GGA-PBEsol predicts that Hf substituting for Y in Y6IrO12 in R-3 (1 in 12) has a net spin magnetisation per cell of 5 μ_B and a largest atomic spin magnetic moment of 1.023 μ_B.
PBEsol+DMFT gives the (010) face of sigma-Ni<sub>2</sub>P<sub>2</sub>O<sub>7</sub> in P2<sub>1</sub>/c, no. 14 (film 9.8 angstroms in thickness) (remark: not the ground state) a largest long-lived d-shell local moment in the paramagnetic state of 1.913 μ_B and a largest instantaneous d-shell magnetic moment of 1.936 μ_B.
HSE gives ordered Mg<sub>0.25</sub>Hg<sub>0.75</sub>S in P-43m, no. 215 a computed largest eigenvalue gap in the neighborhood of the Fermi level of 1.334 eV and a computed gap between the highest occupied and lowest unoccupied levels of 1.334 eV.
HSE gives a neutral Bi monovacancy (9-fold site) in Ba<sub>7</sub>Bi<sub>3</sub>O<sub>2</sub> in I4/mmm, no. 139 (vs. pure elements, 24 atoms/cell) (remark: doubtful: it includes the strain energy of another functional's geometry) an E<sub>form</sub> of 3.97 eV.
GGA-PBEsol predicts that a neutral C interstitial in VPd<sub>6</sub>Sb in P4/mmm, no. 123 (cell size N<sub>atoms</sub> = 32) has a density of electronic states g(E) within roughly 0.4 eV on either side of the Fermi level of 0.763 states/eV per atom, a spin polarisation near the Fermi level of 32.39 %, a net spin magnetisation per cell of 4.348 μ_B and a largest atomic spin magnetic moment of 1.265 μ_B.
LDA predicts that Nb<sub>2</sub>TiSe<sub>6</sub> in C2/m, no. 12 (remark: doubtful: it includes the strain energy of another functional's geometry) has a formation enthalpy of -0.95 eV atom⁻¹.
HSE06+D3 gives a sheet of HfZr<sub>2</sub>S<sub>3</sub>Se<sub>3</sub> in R3, no. 146 (1 layer thick) a computed direct band gap of 2.186 eV and a hole conductivity effective mass (directional harmonic mean) of 0.222 mₑ.
PET-OMAD-S (machine-learned potential) gives AgCu5 in Amm2 a formation enthalpy of 0.07 eV atom⁻¹.
SCAN0 predicts that Ni<sub>2</sub>AsPO<sub>8</sub> in Imm2, no. 44 (remark: doubtful) has a computed energy gap of 1.93 eV.
MS-B86bl gives Li substituting for Mo in 2H-MoS2 in P63/mmc (1 in 8) (remark: doubtful: the moment doesn't fit the electron count, so bands are partly filled on this k-mesh) a net spin magnetisation per cell of 2.192 μ_B and a largest atomic spin magnetic moment of 0.321 μ_B.
r2SCAN+rVV10 predicts that the (100) face of FePt<sub>3</sub>Ga in C2/c, no. 15 (film 8.7 angstroms in thickness) has a work function Φ of 5.11 eV.
LDA gives the (110) surface of WCr in Pm-3m (6.4 Å film) a work function Φ of 5.09 eV.
SCAN+rVV10 predicts that Bi at the Cu position in a sheet of Cu<sub>2</sub>CrSe<sub>4</sub> (substitution level 1/8) has a work function Φ of 5.29 eV.
GGA-PBEsol gives In at the Ga position in Pd<sub>5</sub>GaP in P4/mmm, no. 123 (substitution level 1/4) a density of electronic states g(E) within roughly 0.4 eV on either side of the Fermi level of 0.186 states/eV per atom.
HSE gives a neutral Y monovacancy in La<sub>3</sub>YSb<sub>4</sub> in Cmmm, no. 65 (cell size N<sub>atoms</sub> = 32) a density of electronic states g(E) within roughly 0.4 eV on either side of the Fermi level of 0.341 states/eV per atom.
mBEEF predicts that orthorhombic CuGeO<sub>3</sub> in Pmma, no. 51 (remark: not the ground state) has a largest atomic spin magnetic moment of 0.709 μ_B.
HSEsol gives the (110) face of V<sub>2</sub>Pt<sub>3</sub> in I4/mmm, no. 139 (film 3.8 angstroms in thickness) a work function Φ of 4.98 eV.
GGA-PBEsol gives a (010) film of TaWSi (~9 Å thick ({100} of the parent tetragonal lattice), outermost Ta replaced by Zr) a mean nearest-neighbour distance of 2.537 Å, a vertical height h between the lowest and highest atoms of 8.081 Å and a distance from a substituted site to the nearest host atom in the film of 2.655 Å.
PBEsol+SOC predicts that RbNdO<sub>2</sub> in R-3m, no. 166 has a total magnetic moment per atom of 0.74 μ_B/atom.
r²SCAN gives neutral antisite Cu on the Y sublattice in Y<sub>2</sub>Pt<sub>3</sub>CuGe<sub>4</sub> in P-4m2, no. 115 (cell size N<sub>atoms</sub> = 30) a density of electronic states g(E) within roughly 0.4 eV on either side of the Fermi level of 0.406 states/eV per atom.
HSE gives the (010) surface of Ba2Se3 in Cmc21 (4.4 Å film) a computed energy gap of 2.87 eV.
GGA-PBEsol gives the (110) face of TmHg in Pm-3m, no. 221 (film 10.4 angstroms in thickness) a mean nearest-neighbour distance of 3.130 Å, a distance between the top and bottom atomic planes of the slab of 7.791 Å and a shortest interatomic contact of 3.119 Å.
HSE predicts that the (11-20) surface of Nb2Mo3 in R-3m (9.0 Å film) (remark: doubtful: it includes the strain energy of another functional's geometry) has a surface formation energy of 2.94 J/m².
r2SCAN+SOC predicts that Pb at the Ga position (5-fold site) in La<sub>2</sub>Pt<sub>4</sub>NiGa<sub>3</sub> in C222, no. 21 (substitution level 1/9) has a density of electronic states g(E) within roughly 0.4 eV on either side of the Fermi level of 0.583 states/eV per atom.
GGA-PBEsol gives V substituting for W in a sheet of Ag2WSe4 (1 in 4) a work function Φ of 5.38 eV.
MS-B86bl predicts that Zr<sub>3</sub>TaCr<sub>8</sub> in Cm, no. 8 has a density of electronic states g(E) within roughly 0.4 eV on either side of the Fermi level of 0.724 states/eV per atom.
LDA predicts that a neutral Sn self-interstitial in TiSn<sub>3</sub>S<sub>8</sub> in R-3m, no. 166 (cell size N<sub>atoms</sub> = 24) (remark: doubtful) has a net spin magnetisation per cell of 0.000 μ_B and a largest atomic spin magnetic moment of 0.000 μ_B.
HSE predicts that Bi at the Zr position in Y<sub>5</sub>Zr<sub>3</sub>N<sub>8</sub> in R-3m, no. 166 (substitution level 1/6) has a substitutional energy of 6.57 eV.
r2SCAN+SOC gives Pt substituting for Ni in Ti3Ni in Imm2 (1 in 9) a density of electronic states g(E) within roughly 0.4 eV on either side of the Fermi level of 1.097 states/eV per atom.
r²SCAN gives a neutral Te monovacancy in wurtzite CdTe (36-atom host supercell, Te-rich regime) (remark: doubtful) an E<sub>form</sub> of 2.89 eV.
r²SCAN gives Ca2LaAlN in Cmmm an average volume per atom of 24.5 Å³ per atom.
SOGGA11 predicts that Y at the Ba position (next to 5 Ba and 4 Ga) in Ba<sub>4</sub>AuGa in P4/mmm, no. 123 (substitution level 1/16) (remark: doubtful: it includes the strain energy of another functional's geometry) has a substitutional energy of 0.16 eV.